Calculated properties

Mg_2 on θ-TaN(0001) terminated by 1 ML NH at the next N sites, most stable three-dimensional or standing geometry; DFT (PBEsol) (remark: an idealized termination); shortest Mg-Mg distance within the cluster 3.08 Å; shortest distance to a surface N atom 2.05 Å; net Bader charge on the cluster 1.21 e; net Hirshfeld spin moment on the cluster 0.4 μB; adhesion energy against the free cluster frozen in this shape (positive if bound) 2.14 eV